Q: What does r2SCAN+rVV10 shifted to the HSE06 gap give for Tl2SeS [Fmmm]?
A: The long-wavelength index of refraction is 3.12, the high-frequency relative permittivity is 9.71, the refractive index n (λ = 589 nm) is 3.77, the long-wavelength birefringence is 0.200, the birefringence at a wavelength of 589 nm is 0.357 and the direct absorption edge (α = 1 μm⁻¹) is 1.62 eV.

Task: estimate the r2SCAN meta-GGA result for Ca2AlRhO6 [C2/m].
Answer: J$_{s}$ 0.22 T and spin polarization at the Fermi level -99 %

Q: What does r2SCAN meta-GGA give for Na$_{2}$Cu$_{2}$ThS$_{4}$ [C2/m]?
A: The conduction-band effective mass is 0.89 m₀.

Task: estimate the r2SCAN+rVV10 result for Rb$_{2}$Ag$_{2}$CaBr$_{6}$ [C2/m].
Answer: computed E$_{g}$ (direct) 3.10 eV

Q: What does r2SCAN meta-GGA give for Yb$_{2}$O$_{2}$(SO$_{4}$) [C2/c]?
A: The Yb magnetic moment is 0.92 Bohr magnetons.

Q: What does r2SCAN meta-GGA give for KNa$_{2}$O(OH) [I4mm]?
A: The E$_{hull}$ is 41 meV/atom, the atomization energy per atom is 3.19 eV atom⁻¹ and the calculated density is 2.47 g/cc.

Task: estimate the r2SCAN meta-GGA result for Ca$_{3}$Al$_{2}$(SeO$_{3}$)$_{6}$ [R$\bar{3}$c].
Answer: occupation n_3p per Al atom 0.7, occupied Al 3p band centre relative to the VBM -4.95 eV, occupation n_4p per Se atom 2.1, occupied Se 4p band centre relative to the VBM -4.92 eV, occupation n_2p per O atom 5.0 and occupied O 2p band centre relative to the VBM -2.78 eV

Q: What does HSE06 hybrid DFT give for SrCa$_{3}$Sn$_{2}$ [Pmc2$_{1}$]?
A: The computed E$_{g}$ (direct) is 0.59 eV, the computed band gap in the presence of spin-orbit coupling is 0.55 eV and the computed smallest direct gap including spin–orbit coupling (SOC) is 0.55 eV.